Computed values

Q: What does r2SCAN+U+rVV10 give for TlAg₂MoCl₆ (#148)?
A: The Mo–Cl nearest-neighbor distance is 2.48 Å, the Ag–Cl nearest-neighbor distance is 2.74 Å and the Tl–Cl nearest-neighbor distance is 3.18 Å.

Q: What does r2SCAN+rVV10 give for CsAcAu2Sb2 (P-3m1)?
A: The Au–Sb nearest-neighbor distance is 2.74 Å, the Ac–Au nearest-neighbor distance is 3.40 Å and the Cs–Sb nearest-neighbor distance is 3.92 Å.

Task: estimate the r2SCAN+rVV10 result for Ag3IrCl8 (C222).
Answer: Ir–Cl nearest-neighbor distance 2.33 Å and Ag–Cl nearest-neighbor distance 2.46 Å

Task: estimate the r2SCAN+U result for Ba6La2Co4O15 (Cc).
Answer: Co–O nearest-neighbor distance 1.80 Å, La–O nearest-neighbor distance 2.37 Å and Ba–O nearest-neighbor distance 2.55 Å

Task: estimate the r2SCAN meta-GGA result for SrFeZnGa₂ (#123).
Answer: Fe–Ga nearest-neighbor distance 2.32 Å, Fe–Zn nearest-neighbor distance 2.38 Å and Sr–Zn nearest-neighbor distance 3.27 Å

Q: What does r2SCAN+rVV10 give for InSn₅Se₆ (#12)?
A: The In–Se nearest-neighbor distance is 2.97 Å and the Sn–Se nearest-neighbor distance is 2.97 Å.

Q: What does r2SCAN meta-GGA give for Heusler Co2TiSn (Fm-3m)?
A: The Co–Sn nearest-neighbor distance is 2.62 Å and the Co–Ti nearest-neighbor distance is 2.62 Å.

Q: What does r2SCAN+U give for K₂Mn₃(HPO₃)₄ (#166)?
A: The H–P nearest-neighbor distance is 1.40 Å, the P–O nearest-neighbor distance is 1.53 Å, the Mn–O nearest-neighbor distance is 2.12 Å and the K–O nearest-neighbor distance is 2.86 Å.

Task: estimate the r2SCAN meta-GGA result for Y3Ag4Zn4 (Immm).
Answer: NN Zn–Zn separation 2.51 Å, Ag–Zn nearest-neighbor distance 2.59 Å, Y–Ag nearest-neighbor distance 3.13 Å and Y–Zn nearest-neighbor distance 3.14 Å

Task: estimate the r2SCAN meta-GGA result for Ag3Ga4 (P-1).
Answer: NN Ga–Ga separation 2.54 Å and Ag–Ga nearest-neighbor distance 2.68 Å

Task: estimate the r2SCAN+U result for Zn₃Cr₃O₈ (#166).
Answer: Cr–O nearest-neighbor distance 1.96 Å and Zn–O nearest-neighbor distance 1.96 Å

Q: What does r2SCAN+rVV10 give for PbGaIBr₄ (#12)?
A: The Ga–Br nearest-neighbor distance is 2.28 Å and the Pb–I nearest-neighbor distance is 2.99 Å.

Q: What does r2SCAN meta-GGA give for BaMg₆Al₃ (#14)?
A: The NN Al–Al separation is 2.65 Å, the Mg–Al nearest-neighbor distance is 2.86 Å and the Ba–Al nearest-neighbor distance is 3.43 Å.

Q: What does r2SCAN meta-GGA give for Hf2V2O8(SO4) (Cc)?
A: The S–O nearest-neighbor distance is 1.47 Å, the V–O nearest-neighbor distance is 1.69 Å and the Hf–O nearest-neighbor distance is 1.99 Å.

Task: estimate the r2SCAN meta-GGA result for Ag₃Au₂Zn₄ (#12).
Answer: Ag–Zn nearest-neighbor distance 2.68 Å and Au–Zn nearest-neighbor distance 2.69 Å

Q: What does r2SCAN meta-GGA give for Ca₂IrCu₃Ga₄ (#115)?
A: The Cu–Ga nearest-neighbor distance is 2.45 Å, the Ir–Ga nearest-neighbor distance is 2.47 Å and the Ca–Cu nearest-neighbor distance is 3.08 Å.

Q: What does r2SCAN+rVV10 give for ordered TlSe₀.₅S₀.₅ (#69)?
A: The Tl–S nearest-neighbor distance is 2.58 Å and the Tl–Se nearest-neighbor distance is 2.68 Å.

Task: estimate the r2SCAN+rVV10 result for Cs₃Sc₃ZrS₈ (#166).
Answer: Sc–S nearest-neighbor distance 2.59 Å, Zr–S nearest-neighbor distance 2.59 Å and Cs–S nearest-neighbor distance 3.42 Å

Task: estimate the r2SCAN+rVV10 result for Sr11P10 (Immm).
Answer: NN P–P separation 2.16 Å and Sr–P nearest-neighbor distance 2.86 Å

Task: estimate the r2SCAN meta-GGA result for NbV4B6 (Cmmm).
Answer: NN B–B separation 1.78 Å, V–B nearest-neighbor distance 2.23 Å and Nb–B nearest-neighbor distance 2.36 Å

Task: estimate the r2SCAN+U result for Na₂PuF₆ (#71).
Answer: Pu–F nearest-neighbor distance 2.19 Å and Na–F nearest-neighbor distance 2.36 Å

Q: What does r2SCAN meta-GGA give for Zr₂NiSi (#38)?
A: The Ni–Si nearest-neighbor distance is 2.37 Å, the Zr–Ni nearest-neighbor distance is 2.74 Å and the Zr–Si nearest-neighbor distance is 2.75 Å.

Q: What does r2SCAN meta-GGA give for CaBi₂PtO₆ (#146)?
A: The Pt–O nearest-neighbor distance is 1.98 Å, the Ca–O nearest-neighbor distance is 2.22 Å and the Bi–O nearest-neighbor distance is 2.33 Å.

Q: What does r2SCAN+rVV10 give for Sr6AsP3 (P21/c)?
A: The Sr–P nearest-neighbor distance is 2.95 Å and the Sr–As nearest-neighbor distance is 2.98 Å.

Q: What does r2SCAN+U+rVV10 give for manganese(IV) sulfate (Mn(SO₄)₂) (#12)?
A: The S–O nearest-neighbor distance is 1.41 Å and the Mn–O nearest-neighbor distance is 1.88 Å.

Q: What does r2SCAN meta-GGA give for Y₂Fe₂Al (#71)?
A: The NN Fe–Fe separation is 2.49 Å, the Fe–Al nearest-neighbor distance is 2.58 Å and the Y–Fe nearest-neighbor distance is 3.01 Å.

Q: What does r2SCAN meta-GGA give for K2Cd2F7 (Cmmm)?
A: The Cd–F nearest-neighbor distance is 2.25 Å and the K–F nearest-neighbor distance is 2.54 Å.

Task: estimate the r2SCAN meta-GGA result for ScRh₆Ga₅ (#65).
Answer: Rh–Ga nearest-neighbor distance 2.57 Å and Sc–Rh nearest-neighbor distance 2.67 Å

Task: estimate the r2SCAN+rVV10 result for CuHgPaTe₃ (#11).
Answer: Cu–Te nearest-neighbor distance 2.61 Å, Pa–Te nearest-neighbor distance 2.91 Å and Hg–Te nearest-neighbor distance 3.51 Å

Task: estimate the r2SCAN meta-GGA result for Sc₃Zr₂Fe₂ (#12).
Answer: Zr–Fe nearest-neighbor distance 2.58 Å and Sc–Fe nearest-neighbor distance 2.66 Å

Task: estimate the r2SCAN meta-GGA result for LaYNiIr (#38).
Answer: Ni–Ir nearest-neighbor distance 2.64 Å, Y–Ir nearest-neighbor distance 2.92 Å and La–Ni nearest-neighbor distance 2.96 Å

Task: estimate the r2SCAN meta-GGA result for Hf₃MnB₇ (#63).
Answer: NN B–B separation 1.74 Å, Mn–B nearest-neighbor distance 2.20 Å and Hf–B nearest-neighbor distance 2.46 Å